alpha-lead(II) oxide (P4/nmm), Li dopant on a Pb site (LiPb), at the chemical potential limit most favorable to the defect
functional: r²SCAN+rVV10 with HSE06 band edges
remark: further charges may be stable
formation energy with Fermi level at valence band top (charge -1): 1.45 eV

GeSbTe3 (R-3), (10-17) surface plane, outermost layer a half-occupied layer of Te, subsurface Te (out of SbTe), Ge, Sb (out of SbTe), Te, a half-occupied layer of Te and Te, from the bulk band edges
functional: HSE06 hybrid DFT
electron affinity: 4.3 eV

Ge7Si25 (P1), self-trapped hole polaron
functional: r2SCAN meta-GGA
remark: no self-trapped carrier was found
trapping energy: 0.00 eV

O8P2SnSrZn (P-1), F dopant on an O site (FO), 2i, frac. coords. 0.17 0.49 0.39, growth conditions minimizing the defect's E_form
functional: r²SCAN with HSE06 band edges
formation energy with Fermi level at valence band top (charge +1): -0.60 eV
formation energy with Fermi level at valence band top (charge 0): 2.33 eV
formation energy with Fermi level at valence band top (charge -1): 5.32 eV

CrO (chromium(II) oxide) (Cccm), (111) surface plane, outermost layer O, subsurface 2 Cr, from the bulk band edges
functional: HSE06 hybrid DFT
ionization energy: 5.4 eV

wurtz-stannite copper zinc silicon sulfide, Si-on-Zn antisite defect (SiZn), at the chemical potential limit most favorable to the defect
functional: r²SCAN with HSE06 band edges
formation energy with Fermi level at valence band top (charge +2): 0.17 eV
formation energy with Fermi level at valence band top (charge +1): 1.08 eV
formation energy with Fermi level at valence band top (charge 0): 2.18 eV
formation energy with Fermi level at valence band top (charge -1): 4.46 eV
formation energy with Fermi level at valence band top (charge -2): 6.76 eV

high-pressure clinoenstatite (MgSiO3) (C2/c), interstitial H
functional: r²SCAN with HSE06 band edges
remark: further charges may be stable
transition level above valence band (+1/-1): 4.52 eV
transition level below conduction band (+1/-1): 2.12 eV

SiO2 (silica) (C2221), Cu at an interstitial site (Cu_i), at the chemical potential limit most favorable to the defect
functional: r²SCAN with HSE06 band edges
formation energy with Fermi level in mid gap: 2.16 eV

CuGaOS (P21/c), Ga on Cu's site
functional: r²SCAN with HSE06 band edges
remark: further charges may be stable
transition level above valence band (+2/0): 0.50 eV
transition level below conduction band (+2/0): 0.84 eV

Nb2PdS6 (C2/m), (40-1) surface plane, outermost layer S, subsurface S, Nb, S and Pd
functional: r²SCAN+rVV10
work function: 5.8 eV

2H-MoS2 (P63/mmc), Be on Mo's site
functional: HSE06 hybrid DFT
remark: further charges may be stable
zero phonon line (electron capture at charge 0): 1.06 eV
relaxation energy (electron capture at charge 0): 0.03 eV
emission peak if radiative (electron capture at charge 0): 1.03 eV
emission width at 300 K (electron capture at charge 0): 0.09 eV

BLaN2 (P-1), (001) surface plane, outermost layer LaN, subsurface N
functional: r2SCAN meta-GGA
surface energy: 1.5 J/m2

weberite-type Ag2F7FeMg, (013) surface plane, outermost layer 2 F, subsurface F, from the bulk band edges
functional: r²SCAN+U
electron affinity: 4.5 eV

bixbyite indium oxide, Bi dopant on an In site (BiIn), Wyckoff position 24d at (0.28, 0, 0.25)
functional: r²SCAN with HSE06 band edges
remark: further charges may be stable
emission width at 300 K (hole capture at charge +1): 0.56 eV

FeGe3Pr (I4mm), (001) surface plane, outermost layer Ge, subsurface Pr
functional: r2SCAN meta-GGA
work function: 4.4 eV

AsBeNa (P63/mmc), (10-10) surface plane, outermost layer a half-occupied layer of Na, subsurface BeAs
functional: r2SCAN meta-GGA
surface energy: 0.9 J/m2

Cl2Tl (I41/a), (101) surface plane, outermost layer TlCl, subsurface Cl
functional: r²SCAN+rVV10
surface energy: 0.2 J/m2

Al5Mo (P321), (0001) surface plane, outermost layer MoAl2, subsurface 3 Al and Al
functional: r2SCAN meta-GGA
work function: 4.2 eV

Pt3Rb2S4 (Fmmm), S monovacancy (VS)
functional: r²SCAN+rVV10 with HSE06 band edges
unpaired electrons (charge +1): 1
unpaired electrons (charge 0): 0.00
unpaired electrons (charge -1): 1

BiPdTe (P213), (110) surface plane, outermost layer a half-occupied layer of Te, subsurface BiPd2Te
functional: r²SCAN+rVV10
surface energy: 0.9 J/m2

YGaS3 (Ama2), Pm on Y's site
functional: HSE06 hybrid DFT
remark: 4f levels left out
transition level above valence band (+2/0): 0.07 eV
transition level below conduction band (+2/0): 2.77 eV

SrNi2(AsO4)2 (R-3), (0001) surface, ending in half a plane of Sr over O, from the bulk band edges
functional: HSE06 hybrid DFT
electron affinity: 1.7 eV

type-II clathrate germanium (Fd-3m), As substitutional (AsGe), Wyck. 8a, frac. coords. 0.12 0.12 0.12
functional: HSE06 hybrid DFT
transition level above valence band (+1/0): 1.40 eV
transition level below conduction band (+1/0): 0.02 eV
observed: Ge (diamond, Fd-3m): defect level below the conduction band = 0.013 eV (for As, donor)

Ca2RhZn3 (R-3m), (0001) surface plane, outermost layer a half-occupied layer of Rh, subsurface Ca
functional: r2SCAN meta-GGA
outer atoms move out from slab middle (Rh): -0.69 Å